{"formula": "Cd4RbAs3", "sg": "R-3m", "case": "C_As center (4-fold site), 8.33% C substitution", "xc": "GGA-PBEsol", "density of states within about 0.4 eV of the Fermi level [states/eV per atom]": 0.139}
{"formula": "Zn2ThLa3", "sg": "Fmm2", "xc": "GGA-PBEsol", "density of states within about 0.4 eV of the Fermi level [states/eV per atom]": 1.152, "shear modulus (Hill average) [GPa]": 19.99, "Young's modulus (Hill average) [GPa]": 53.05, "highest zone-centre vibration of the computed cell [cm⁻¹]": 199.8, "energy of mixing from Th2Zn and La2Zn in the I4/mcm structure [meV/atom]": 24.82, "Poisson's ratio (Hill average)": 0.327}
{"formula": "NbC", "sg": "I4/mmm", "case": "under +1.6% of biaxial strain in the (001) plane", "xc": "GGA-PBEsol", "density of states within about 0.4 eV of the Fermi level [states/eV per atom]": 0.369}
{"formula": "AgNb3", "sg": "P2/m", "xc": "r²SCAN", "density of states within about 0.4 eV of the Fermi level [states/eV per atom]": 0.800}
{"formula": "TcO2", "sg": "P21/c", "xc": "revPBE", "density of states within about 0.4 eV of the Fermi level [states/eV per atom]": 0.539}
{"formula": "Fe2BiLaO6", "sg": "R3", "xc": "GGA-PBEsol", "density of states within about 0.4 eV of the Fermi level [states/eV per atom]": 0.447, "spin polarisation near the Fermi level [%]": -87.75, "largest spin moment on one atom [μB]": 3.446}
{"formula": "α-chromium", "xc": "GGA-PBE", "remark": "doubtful", "density of states within about 0.4 eV of the Fermi level [states/eV per atom]": 0.768, "Drude plasma energy (mean over directions) [eV]": 7.075, "resistivity times mean free path, ρλ (mean over directions) [10⁻¹⁶ Ω m²]": 5.930}
{"formula": "BiSn2Sr4SbP4", "sg": "Fmm2", "case": "Ba_Sr center (next to 5 P and 1 Sn), substituted fraction x = 1/8", "xc": "r²SCAN", "density of states within about 0.4 eV of the Fermi level [states/eV per atom]": 0.273}
{"formula": "Sn2Ag3Li3", "sg": "Pmm2", "case": "Va_Sn^0 center (site 1 of 2), 32-atom supercell, -1% in-plane biaxial strain, (001)-oriented in the ordered crystal's frame", "xc": "GGA-PBEsol", "density of states within about 0.4 eV of the Fermi level [states/eV per atom]": 0.287}
{"formula": "CoFe5", "sg": "Cmmm", "xc": "r²SCAN", "density of states within about 0.4 eV of the Fermi level [states/eV per atom]": 0.561, "spin polarisation near the Fermi level [%]": -51.23, "largest spin moment on one atom [μB]": 2.804}
{"formula": "MoWTaN3", "sg": "R3", "case": "C_i^0 center, 24 atoms per supercell", "xc": "r²SCAN", "density of states within about 0.4 eV of the Fermi level [states/eV per atom]": 0.385}
{"formula": "Mo3TiN4", "sg": "P-3m1", "case": "with +2% equibiaxial strain applied parallel to (0001)", "xc": "LDA", "density of states within about 0.4 eV of the Fermi level [states/eV per atom]": 0.413}